DFT results

formula & system & method & minimum Ga–Br distance between central atom and ligand [angstrom] & longest Ga–Br distance from the central atom to a ligand [angstrom] & minimum Ga–C distance between central atom and ligand [angstrom] & longest Ga–C distance from the central atom to a ligand [angstrom] & smallest ∠(Br–Ga–Br) [deg] & maximum Br–Ga–Br valence angle [deg] \\
\hline
gaseous GaBr3(C2H4)⁺ & doublet, cation of: tribromo(ethylene)gallium & ωB97X-D3(BJ) & 2.221 & 2.353 & 2.377 & 2.400 & 76 & 127 \\